{"compound": "CaMo6S8", "space_group": "R-3", "method": "r2SCAN", "net spin moment [Bohr magnetons per atom]": 0.00}